First-principles data

tetragonal AgCdCuGeSe₄ in I4̄, Sr_Ag, in the growth that favours it most | r2SCAN+rVV10 with HSE06 band edges (remark: further charges may be stable) | charge-state +1 formation energy (EF at the VB maximum) 1.14 eV | charge-state 0 formation energy (EF at the VB maximum) 1.95 eV
tetragonal ordered Mg₀.₂Cd₀.₈Te in I4̄m2, Hᵢ | DD-RSH-CAM | charge-state transition level (+1/-1) referenced to the VBM 1.62 eV | charge-state transition level (+1/-1) under the CBM 0.69 eV
P2O5 in Fdd2, S on O's site, site 16b at 0.08 0.31 0.02 | HSE06 | charge-state transition level (+4/+2) referenced to the VBM 0.81 eV | charge-state transition level (+4/+2) under the CBM 6.81 eV | charge-state transition level (+2/+1) referenced to the VBM 1.47 eV | charge-state transition level (+2/+1) under the CBM 6.15 eV | charge-state transition level (+1/0) referenced to the VBM 1.81 eV | charge-state transition level (+1/0) under the CBM 5.81 eV
(101̄4) rhombohedral KS₂Yb surface in R3̄m, top layer S, then KYb | r2SCAN | surface energy 0.42 J/m2
3R-InSe, Cl_Se, site 3a at 0 0 0.28, in the growth that favours it most | r2SCAN+rVV10 with HSE06 band edges | charge-state +1 formation energy (EF at the VB maximum) 0.08 eV | charge-state 0 formation energy (EF at the VB maximum) 1.21 eV | charge-state -1 formation energy (EF at the VB maximum) 2.35 eV
tetragonal O₂₅Ta₉V in I4̄, Fe_Ta, site 8g at 0.12 0.68 1.0 | r2SCAN with HSE06 band edges (remark: further charges may be stable) | charge-state transition level (-2/-3) referenced to the VBM 3.55 eV | charge-state transition level (-2/-3) under the CBM 0.50 eV
monoclinic Ga₂O₃, Fe_Ga–Zn_Ga center | HSE06 | total magnetic moment in charge state 0 4 μB | total magnetic moment in charge state -1 5 μB
(101) tetragonal CaLaMgZn surface in P4mm, top layer Mg, then La and, on the other side, top layer Ca, then Zn | r2SCAN | average surface energy of the two slab faces 0.88 J/m2 | isotropic part of the mean tensile surface stress 0.5 N/m
orthorhombic HfO₂ in Pca2₁, C_O, site 4a at 0.23 0.96 0.75 | HSE06 | emission bandwidth at 300 K for electron capture by a center of charge -1 0.65 eV
(110) tetragonal Au₃Mg₂Zn surface in P4/mmm, top layer Au3Mg2Zn, then Au3Mg2Zn | r2SCAN | half the trace of the surface stress tensor (tensile positive) 2.0 N/m
(001) monoclinic O₁₂SnV₄ surface in C2, top layer O, then a half-occupied layer of V and O, from the bulk band edges | HSE06 | ionisation energy 9.84 eV
(010) Ruddlesden–Popper Co₃La₄O₁₀ surface in P2₁/c, top layer a half-occupied layer of O, then O, pattern: 1 of 2 that end so | r2SCAN | surface energy 1.25 J/m2
orthorhombic HIOPb in Pnma, S_O | r2SCAN with HSE06 band edges | unpaired electron number in the q = +2 state 0.00 | unpaired electron number in the q = +1 state 1 | unpaired electron number in the q = 0 state 0.00 | unpaired electron number in the q = -2 state 0.00
monoclinic AgF₅Pt in C2/c | r2SCAN | distance to the convex hull 0.0 meV/atom | cohesive energy of the solid 3.30 eV per atom | ρ 6.02 g/cc | heat of formation with spin-orbit effects included -1.474 eV per atom
(112) tetragonal Ba₈Hf₃O₂₄Sb₄ surface in I4/mmm, top layer a half-occupied layer of Sb, then Ba₄O₁₂, from the bulk band edges | r2SCAN | electron affinity 1.05 eV
monoclinic AsSi in C2/m | r2SCAN+rVV10 with HSE06 band edges | p-type pinning level above the valence band edge -0.58 eV | EC − EF at the n-type dopability limit -0.33 eV
4H-CSi in P6₃mc, As_Si–F_C center | r2SCAN | charge-state transition level (+2/+1) referenced to the VBM 1.50 eV | charge-state transition level (+1/0) referenced to the VBM 2.10 eV
orthorhombic O₆Pt₃Zn in Cmmm, Cl_O, site 4j at 0 0.15 0.5, in equilibrium with the phases into which the crystal would decompose | r2SCAN with HSE06 band edges (remark: further charges may be stable) | formation energy ΔEf with the Fermi level at the center of the bandgap 2.95 eV
K2NiF4-type Ba₂O₄Sn, Ba_Sn | r2SCAN with HSE06 band edges | ZPL of the conduction-band-to-defect transition (initial charge state -1) 2.04 eV | structural relaxation energy after a defect of charge -1 captures an electron 0.55 eV | mean phonon energy ħω for electron capture at q = -1 58 meV | classical NMP barrier (e⁻ capture, initial charge state -1) 1.00 eV | Eem (radiative e⁻ capture, initial charge -1) 1.49 eV | emission bandwidth at 300 K for electron capture by a center of charge -1 0.47 eV
monoclinic O₁₂ScY₇ in C2/c, V_Sc⁰, Sc-rich | r2SCAN | E_f 14.23 eV
tetragonal double perovskite GaO₆SbSr₂, Ga_Sr, in the growth that favours it most | r2SCAN with HSE06 band edges (remark: further charges may be stable) | formation energy ΔEf with the Fermi level at the center of the bandgap 2.23 eV
1T-S₂Zr, Al_Zr, in the growth that favours it most | r2SCAN+rVV10 with HSE06 band edges (remark: further charges may be stable) | formation energy ΔEf with the Fermi level at the center of the bandgap 1.07 eV
(001) barytocalcite Ba₀.₅Ca₀.₅CO₃ surface, top layer O, then C | r2SCAN | offset of occupied surface levels above the VB edge 0.95 eV | half the trace of the surface stress tensor (tensile positive) -0.7 N/m
orthorhombic Si₁₁Y₈ in Imm2, Zn as a dilute alloying solute | r2SCAN (remark: it replaces Si; with a chemical potential of -0.2 eV for the replaced atom) | heat of solution with respect to the pure elemental solute -0.41 eV
La3CoO6 in Cmc21, (110) surface, ending in O over La, O and Co | r2SCAN+U | offset of occupied surface levels above the VB edge 0.14 eV | half the trace of the surface stress tensor (tensile positive) -0.1 N/m
wurtzite-stannite Cu₂GeS₄Zn in Pmn2₁, V_S, site 4b at 0.24 0.84 0.87, in the growth that favours it most | r2SCAN with HSE06 band edges (remark: further charges may be stable) | formation energy ΔEf with the Fermi level at the center of the bandgap 1.78 eV
(101̄) monoclinic CsF₄V surface in P2/c, top layer a half-occupied layer of Cs₂F₂, then 3 F, from the bulk band edges | r2SCAN+U | electron affinity 2.35 eV
orthorhombic Bi2Se3 in Pnma, Nd on Bi's site, site 4c at 0.01 0.25 0.17 | HSE06 (remark: 4f levels left out) | charge-state transition level (+2/0) referenced to the VBM 0.54 eV | charge-state transition level (+2/0) under the CBM 0.99 eV
triclinic Cu₅O₁₃Sc₅ in P1 | r2SCAN | formation energy per atom -2.37 eV per atom
monoclinic Al₄O₈Si in C2/m, hole self-trapping | r2SCAN | energy gain upon self-trapping 0.79 eV | Et − Ev 2.13 eV | lattice distortion energy 1.34 eV | hopping barrier 0.12 eV
monoclinic ordered CuAlTe₁.₅S₀.₅ in C2, Al_Cu, in the growth that favours it most | r2SCAN+rVV10 with HSE06 band edges (remark: further charges may be stable) | charge-state +2 formation energy (EF at the VB maximum) 0.29 eV | charge-state 0 formation energy (EF at the VB maximum) 2.73 eV | charge-state -1 formation energy (EF at the VB maximum) 5.02 eV | charge-state -2 formation energy (EF at the VB maximum) 6.67 eV | charge-state -3 formation energy (EF at the VB maximum) 9.48 eV
cubic Li₃S₄TiTl in P4̄3m, Ti_Li | HSE06 | charge-state transition level (+3/+2) referenced to the VBM 0.11 eV | charge-state transition level (+3/+2) under the CBM 3.49 eV | charge-state transition level (+2/+1) referenced to the VBM 0.92 eV | charge-state transition level (+2/+1) under the CBM 2.69 eV | charge-state transition level (+1/0) referenced to the VBM 2.57 eV | charge-state transition level (+1/0) under the CBM 1.03 eV